Calculations on In3LiP2Te2 in P-4m2, No. 115 with GGA-PBEsol yield a bulk elastic modulus of 42 GPa.
With r²SCAN, we obtain for Ge8S3Se4Te in P4/mmm an enthalpy of formation of -0.09 eV per atom.